First-principles data

AlSc3Y2N6 (C2), hafnium at the scandium position (site 2 of 3), 1 in 9 by r2SCAN+SOC (remark: doubtful) → substitution energy E_sub -0.14 eV
(1 0 0)-oriented Al2BP2As surface (I-4m2), 3.6 Å film by r2SCAN+D4+SOC → E_vac − E_CBM 3.40 eV